Sn2Se3(010) surface (Pnma, No. 62), t_film = 8.0 Å
functional: r²SCAN
remark: doubtful: the cells may differ in a second way, such as a distortion that only some of them made, so their differences needn't come from the stated change
theoretical energy band gap: 1.9 eV

RhTa3 (Pm-3n, No. 223)
functional: OFR2
theoretical energy band gap: 0.0 eV
experiment: band gap = 0 eV (A15, a metal, no gap)

ZrMoSi (Pnma), (010) surface, 3.5 Å film
functional: HSE
theoretical energy band gap: 0.0 eV

MgCN2 (P63/mmc, No. 194)
functional: WC
theoretical energy band gap: 3.7 eV